dissociative ionization of gaseous GeFCl2 into GeCl2 + F⁺ + 2 e⁻ by electron impact
functional: PBE0-D3(BJ)//ωB97X-D3(BJ)
remark: not checked against measurements
thermodynamic threshold energy at 0 K: 20.57 eV

elementary step Al(CH3)3Br* → Al(CH3)2Br* + CH3* on Al3Sc(111) with mixed Al/Sc termination
functional: harmonic transition-state theory on r2SCAN+rVV10//rev-vdW-DF2
remark: the same calculation in rev-vdW-DF2 missed its lab check on barriers; an earlier saddle may be higher
log10 kb (s⁻¹ per site, unit coverages) at 300 °C: 5.4

hydrogenated a-SiCN containing 21 atom % H (Si46N32C26H28 supercell), one triplet O2 molecule, static structure, most stable location in one simulation box, center-to-nearest-atom distance in undisturbed glass: 2.54 Å, shortest contact: O···H 2.47 Å
functional: r2SCAN+rVV10
remark: the glass is a bond-switching model; the search can miss sites where the gas takes an electron or reacts; for the intact gas, which may also react with the glass
ω_harm of the guest (highest mode, fixed host): 1610 cm⁻¹
2nd highest guest harmonic frequency in the frozen-host approximation: 80 cm⁻¹
ω_harm of the guest (3rd highest mode, fixed host): 60 cm⁻¹
4th highest harmonic frequency from the guest-only partial Hessian: 60 cm⁻¹
5th highest harmonic frequency from the guest-only partial Hessian: 40 cm⁻¹
6th highest harmonic frequency from the guest-only partial Hessian: 30 cm⁻¹

β-N4Si3, magnesium atom occupying a silicon lattice site, charge 0, spin 1, about Cs symmetry, nucleus: N with 2 Si at 1.73 to 1.74 Å and 1 Mg at 1.98 Å, with the most spin
functional: DD-PBE0 on HSE06 geometries
isotropic hyperfine parameter A_iso of ¹⁴N: 11.5 MHz
¹⁴N dipolar HFCC A_dip (A∥ = A_iso + 2A_dip): 17.7 MHz
quadrupolar coupling constant CQ for nitrogen-14: 4.87 MHz
atomic spin population (Voronoi partitioning): 0.734 electrons

polar orthorhombic (Pca21) ZrO2 with Ti on 18.8% of the cation sites, stress-free, one quasi-random Zr26Ti6O64 cell, uniform polarization reversal with oxygen crossing the cation planes, through Pbcm
functional: HSE06 on r2SCAN+rVV10 geometries
computed electronic band gap (at the transition state): 4.51 eV

aqueous conversion of [Zn(H2NSO3)(H2O)5]⁺ (octahedral, singlet, ligand bound by 1 amide N) to [Zn(H2NSO3)(H2O)4]⁺ (trigonal bipyramidal, singlet, ligand bound by 1 amide N), balanced by liquid water; ligand, in any protonation state: sulfamate
functional: PBE0-D3(BJ)/SMD//B3LYP-D4 with no outer waters
remark: not checked against measurements
standard free energy change ΔG° at 25 °C: 11.6 kJ mol⁻¹

freestanding ZrO2 membrane with (-111) faces and 5 cation layers, derived from the monoclinic P21/c polymorph, after replacement of 2 O with 2 NH per 44 Å² on each of the two surfaces
functional: r2SCAN+rVV10
remark: the same calculation in HSE06 missed its lab check; sensitive to the arrangement of H; the k-mesh can miss a band edge
ionisation energy I from bulk Ev (mean of top and bottom faces): 6.05 eV

the gas-phase reaction SiPh4 → SiPh3 + Ph
functional: PBE0-D3(BJ)
remark: not checked against measurements
bond dissociation enthalpy (BDE) at 298 K: 403.2 kJ mol⁻¹
ΔS_rxn at 298 K and 1 bar: 204 J/(mol K)

SiO2 in the amorphous state, reaction Si-O + HF → Si-F + H-O of one molecule with one Si-O bond, initial state with the molecule next to one 1.63 Å bond chosen for a low-lying TS, where the attacked Si has 4 O neighbors and the leaving O has 2 Si, at 125° to that bond
functional: r2SCAN+rVV10
remark: a learned potential made the glass
r(Si_attacked–O_leaving): 1.63 Å
d(Si–F) between the attacked atom and the F from the molecule: 2.98 Å
r(F_mol···H_transferred): 0.95 Å
distance between the leaving-group oxygen and the transferring hydrogen: 3.17 Å

InF3(01-12), reaction In* + 3 F* + 2 Hhfac(g) → In vacancy + InF(hfac)2(g) + 2 HF(g) at a top In atom (originally bonded to 6 F), 1.17 nm² cell
functional: ωB97M-V//r2SCAN+rVV10
remark: r2SCAN+rVV10 missed its lab check on which materials etch
overall energy of reaction per atom etched: 3.52 eV

amorphous InGaZnO4 with an OH coverage of 6.9 nm⁻², etch step *In + *OH + HF(g) + NH3(g) → *In-F + H2O(g) + NH3(g) (HF turning OH into H2O, with NH3 as the proton's relay, with its F going to In), simulation cell with a 1.16 nm² cross-section parallel to the surface
functional: r2SCAN+rVV10
remark: not checked against measurements; one patch of a glass that a learned potential made; the surface is metastable, as it has a lower form
total co-adsorption energy of the two molecules in the initial state, negative for binding: -1.59 eV
overall reaction energy at the most favorable site found, separated reactants to separated products: -0.45 eV
energy of the adsorbed products relative to the separated reactants, before desorption: -1.86 eV

asymmetric 43.2° grain boundary (5 -8 4)/(-10 -2 1) (Σ35) in fluorite NiSi2
functional: LAK + Landauer transport
remark: the same calculation in r2SCAN missed its lab check on pure metals' clean boundaries; a form of nearly equal energy has another resistance
RA: 5.25 fΩ m²
mean reflection coefficient for electrons arriving from the (5 -8 4) grain: 74.2 %
mean reflection coefficient for electrons arriving from the (-10 -2 1) grain: 72.1 %
ballistic Landauer conductance per unit area: 0.1393 ×10¹⁵ S/m²

amorphous phase of In-Ga-Zn-O with 1:3:2 cation stoichiometry, In atom (bonded to 5 O at 2.03 to 2.25 Å), no defects, quench #5
functional: HSE06 on r2SCAN geometries
remark: such values missed their lab check, which had only other elements; a learned potential made the glass
¹¹⁵In quadrupolar coupling constant C_Q: -194 MHz

reactant adduct of the vapor-phase abstraction step MoOCl3 + CH3 → MoOCl2 + CH3Cl, triplet electronic state
functional: ωB97X-D3(BJ)
scissile Mo–Cl bond distance: 2.27 Å
Mo-Cl MBO (bond broken on reaction): 1.02
d(C–Cl) for the bond formed by the reaction: 3.17 Å
MBO of the C–Cl bond that forms in the reaction: 0.00

the intermediate in the aqueous cleavage of the Si-C bond of Si(OH)3-CH2SiH3 (a cluster model of SiC or SiCO) by acid hydrolysis with H3O⁺, no further explicit waters, etchant at 1 mol/L, direct path with no adduct; at this point: with the bond whole
functional: B3LYP-D4/C-PCM
Si–C_LG distance (LG: leaving group): 2.049 Å

Si(100)-(2×1) surface with every dimer terminated by one H per atom, loaded with 5.1 HCl/nm², removal of one surface atom as SiCl4(g), simulation cell with a 1.18 nm² cross-section parallel to the surface
functional: RPBE//r2SCAN+rVV10
remark: not checked against measurements; a rebuilt layer, which a real surface needn't reach; an upper bound
lowest-energy removal cost among the sites examined, any ligands taken off the surface: 1.36 eV

Ru segregated to the coincidence interface between Cu(111) and C-terminated 3C-SiC(-1-1-1), 1 solute per 0.72 nm², 13:9 surface unit cell match, twist angle 13.9°, SiC strain -1.4% and -1.4%
functional: RPBE
remark: the same calculation in r2SCAN missed its lab check; an idealized interface, with no sites tried inside the SiC
solute-induced change in the work of separation per solute atom in the Rice-Wang model, solute on the Cu side after fracture (negative = embrittling): 0.30 eV

a shorted capacitor of polar (Pca21) Hf0.5Zr0.5O2 (111) between Ru(0001) electrodes, 6 cation planes thick, ordered alloy, at +1% biaxial strain, hcp Ru strained to fit the film, abrupt single-domain model, polarization counted from cubic fluorite
functional: PBEsol on r2SCAN+rVV10 geometries
remark: not checked against measurements
out-of-plane electric field Ez inside the film (negative if antiparallel to P): 1.2 MV/cm

adsorbate-free anatase TiO2(101), ordered monolayer of the carboxylic acid C3H6O2 (R-COOH → RCOO* + H*, R = ethyl, H* on a surface anion), Γ = 3.45 molecules nm⁻², 2/cell
functional: rev-vdW-DF2
remark: this kind of calculation missed its lab check; such changes were mostly too negative
work function shift relative to the uncoated surface, from the vacuum potential step in the absence of band bending: -1.39 eV

gaseous C2F5COF⁻, doublet, anion of: pentafluoropropionyl fluoride
functional: ωB97X-D3(BJ)
maximum Hirshfeld net spin (α − β) at any one fluorine centre: 0.07
minimum C atomic spin population (Hirshfeld): 0.03
maximum Hirshfeld net spin (α − β) at any one carbon centre: 0.47
Hirshfeld atomic spin population of oxygen: 0.30

gaseous IrMe(CO), name: carbonyl(methyl)iridium
functional: CCSD(T)//ωB97X-D3(BJ)
remark: not checked against measurements
vertical ionisation energy (VIE): 8.15 eV
adiabatic ionization potential: 8.09 eV
vertical EA: 0.82 eV
anion vertical detachment energy: 2.85 eV

metal-insulator-metal stack (amorphous SiO2, TaN(001) electrodes, O excess of 4.0 atoms/nm²), O atom (bonded to 1 Si at 1.61 Å and 1 Ta at 2.02 Å with an angle of 132°; 2.1 Å into the amorphous SiO2 from the electrode's outer plane) in a stack
functional: r2SCAN ΔSCF
remark: atoms' shifts narrowly missed their lab check; one small model of the interface; the shift's zero is unsure by a few tenths of an eV
oxygen 1s binding energy minus its average over the amorphous SiO2 region 3 to 5.5 Å away from the metal: -1.57 eV

Ga-Zn-O in the amorphous phase (Ga:Zn at. ratio 1:5), H atom (neighbours Zn at 1.67 Å (which has 3 O), Zn at 1.78 Å (4 O); nearest O at 2.46 and 2.71 Å) at interstitial H (charge 0; as H on metal; nearest metals Zn at 1.7 Å, Zn at 1.8 Å, Zn at 3.1 Å, Zn at 3.3 Å and Ga at 3.3 Å)
functional: LAK on r2SCAN geometries
remark: a learned potential made the glass; the structure isn't a minimum in HSE06; this form is never the stable one in HSE06
isotropic ¹H HFCC: 274 MHz
principal ¹H hyperfine coupling constant of least magnitude: 273 MHz
principal value of A(¹H) with the second-largest magnitude: 273 MHz
principal hyperfine parameter Aii of ¹H (largest in magnitude): 275 MHz

monoclinic HfO2 in No. 14, aluminum atom occupying a hafnium lattice site, charge 0, spin 1/2, about C1 symmetry, nucleus: O with 1 Al at 2.10 Å and 2 Hf at 2.29 Å, with the most spin
functional: HSE06
remark: a lower, rearranged state exists
¹⁷O A-tensor eigenvalue of smallest magnitude: 77.7 MHz
¹⁷O A-tensor eigenvalue of intermediate magnitude: 78.6 MHz
largest-magnitude principal value of the ¹⁷O hyperfine tensor: -306 MHz
core contribution to the ¹⁷O Fermi contact term: 109 MHz